Calculated properties

Hf5 Sb1 (space group C2/m, No. 12) by r²SCAN → optical reflectivity R at 450 nm 50 %, optical reflectivity R at 550 nm 50 %, optical reflectivity R at 633 nm 54 %, optical reflectivity R at 650 nm 54 %
ScPd3 (space group P63/mmc) by r²SCAN → optical reflectivity R at 450 nm 59 %, optical reflectivity R at 550 nm 59 %, optical reflectivity R at 633 nm 50 %, optical reflectivity R at 650 nm 49 %
La6 Pt13 Zn4 (space group Im-3m, No. 229) by r²SCAN → optical reflectivity R at 450 nm 43 %, optical reflectivity R at 550 nm 48 %, optical reflectivity R at 633 nm 51 %, optical reflectivity R at 650 nm 52 %
Au1 Bi1 Se3 Sr1 (space group P21/m, No. 11) by r²SCAN+rVV10 → optical reflectivity R at 450 nm 40 %, optical reflectivity R at 550 nm 36 %, optical reflectivity R at 633 nm 34 %, optical reflectivity R at 650 nm 33 %
Ag1 Al1 Au2 (space group Imm2, No. 44) by r²SCAN → optical reflectivity R at 450 nm 61 %, optical reflectivity R at 550 nm 70 %, optical reflectivity R at 633 nm 75 %, optical reflectivity R at 650 nm 76 %
Ga2 La1 Pt1 (space group Cmcm, No. 63) by r²SCAN → optical reflectivity R at 450 nm 46 %, optical reflectivity R at 550 nm 45 %, optical reflectivity R at 633 nm 46 %, optical reflectivity R at 650 nm 48 %
Cr2 Ni9 Sn1 (space group P4/mmm, No. 123) by r²SCAN → optical reflectivity R at 450 nm 59 %, optical reflectivity R at 550 nm 66 %, optical reflectivity R at 633 nm 68 %, optical reflectivity R at 650 nm 68 %
Zr4RhAl (space group I422) by r²SCAN → optical reflectivity R at 450 nm 55 %, optical reflectivity R at 550 nm 54 %, optical reflectivity R at 633 nm 59 %, optical reflectivity R at 650 nm 60 %
Pd2 Sc7 Se2 (space group Imm2, No. 44) by r²SCAN → optical reflectivity R at 450 nm 34 %, optical reflectivity R at 550 nm 41 %, optical reflectivity R at 633 nm 49 %, optical reflectivity R at 650 nm 51 %
Hf1 Ni1 P2 (space group P4/nmm, No. 129) by r²SCAN → optical reflectivity R at 450 nm 51 %, optical reflectivity R at 550 nm 52 %, optical reflectivity R at 633 nm 55 %, optical reflectivity R at 650 nm 57 %
VNi6Ge (space group P4/mmm) by r²SCAN → optical reflectivity R at 450 nm 63 %, optical reflectivity R at 550 nm 68 %, optical reflectivity R at 633 nm 68 %, optical reflectivity R at 650 nm 68 %
In2 Pt3 Sc1 (space group Cmmm, No. 65) by r²SCAN → optical reflectivity R at 450 nm 51 %, optical reflectivity R at 550 nm 57 %, optical reflectivity R at 633 nm 57 %, optical reflectivity R at 650 nm 57 %